Task: estimate the LDA result for marcasite-type OsP2 (space group Pnnm, No. 58) (uniaxial [100] strain of -1%).
Answer: strain-induced change in total energy 1.653 meV per atom and uniaxial stress (tension positive) -3.592 GPa

Task: estimate the PET-OMat-S (machine-learned potential) result for Y2PdInSn4 (space group P4/mmm, No. 123) (uniaxial [110] strain of -3%).
Answer: strain-induced change in total energy 5.467 meV per atom and uniaxial stress (tension positive) -2.511 GPa

Q: What does PET-OMat-S (machine-learned potential) give for Ni4AuCuSn2 (space group R-3m, No. 166) (ε_biax = +1.5% in the (0001) plane)?
A: The strain-induced change in total energy is 5.029 meV per atom and the average in-plane normal stress (+ tensile, − compressive) is 3.760 GPa.

Q: What does CHGNet 0.3.0 (machine-learned potential) give for Hf2CN (space group Pm) (+2.4% shear strain between [001] and [100])?
A: The strain-induced change in total energy is 1.581 meV per atom and the σ_shear is 1.804 GPa.

Q: What does PBEsol give for BaPbSn2O6 (space group P4/mmm, No. 123) (uniaxial [100] strain of +1%)?
A: The strain-induced change in total energy is 0.893 meV per atom and the uniaxial stress (tension positive) is 2.255 GPa.

Task: estimate the PBEsol result for TaNb3N4 (space group C2) (+0.75% shear strain between [100] and [001]).
Answer: strain-induced change in total energy 0.545 meV per atom and σ_shear 2.207 GPa

Task: estimate the PET-OMat-S (machine-learned potential) result for AuCuIn2Sn4 (space group P-3m1) (-1.6% biaxial strain in the (10-10) plane).
Answer: strain-induced change in total energy 1.418 meV per atom and average in-plane normal stress (+ tensile, − compressive) -0.500 GPa

Q: What does MACE-MPA-0+D3(BJ) (machine-learned potential) give for Mg2SSe (space group P-4m2, No. 115) (ε_biax = -1% in the (001) plane)?
A: The strain-induced change in total energy is 0.717 meV per atom and the average in-plane normal stress (+ tensile, − compressive) is -0.483 GPa.

Task: estimate the GFN1-xTB (tight binding) result for Ga5AlN6 (space group Cm, No. 8) (ε_biax = +3% in the (100) plane).
Answer: strain-induced change in total energy 13.59 meV per atom and average in-plane normal stress (+ tensile, − compressive) 5.412 GPa

Task: estimate the PET-OMat-S (machine-learned potential) result for TiTa3Nb2C3 (space group Cm, No. 8) (ε_biax = -1% in the (001) plane).
Answer: strain-induced change in total energy 4.194 meV per atom and average in-plane normal stress (+ tensile, − compressive) -4.890 GPa

Q: What does SevenNet-l3i5+D3(BJ) (machine-learned potential) give for MgZn5O6 (space group P31m, No. 157) (ε_biax = -2.25% in the (0001) plane)?
A: The strain-induced change in total energy is 7.923 meV per atom and the average in-plane normal stress (+ tensile, − compressive) is -4.743 GPa.

Q: What does PET-OMat-S (machine-learned potential) give for Ga4Al4P3As5 (space group Pm, No. 6) (uniaxial [010] strain of +1.6%)?
A: The strain-induced change in total energy is 1.861 meV per atom and the uniaxial stress (tension positive) is 1.657 GPa.